DFT results

r2SCAN+rVV10 predicts that initially clean Ir(111) after adsorption of 11.8 H atoms per nm² (cell area 0.76 nm²) (remark: from a provisional projection) has a mean H-Ir ICOHP (added H bonded to 1 Ir) of -3.71 eV and a mean H-Ir bond order ICOBI (added H bonded to 1 Ir) of 0.62.